DFT results

With r2SCAN+U, we obtain for CrSiF6 [P-1] a formation energy per atom of -3.2 eV per atom.
With the study of a defect (r2SCAN, against HSE06's band edges), we obtain for Li_Pb in ordered PbZr₀.₅Ti₀.₅O₃ [I4mm] a formation energy of the defect with the Fermi level at mid-gap, under growth conditions that favour it of 0.53 eV.
With band alignment in G0W0 (on r2SCAN's bands), we obtain for a (101) slab of zircon-type NbBO₄ (remark: about 0.7 eV more on a face of like energy) a G0W0 ionization potential of 8.28 eV and a G0W0 electron affinity of the most stable surface of 3.87 eV.
Calculations on V₄W₃Al intermetallic [Pmmm] with r²SCAN yield a computed energy gap of 0.0 eV.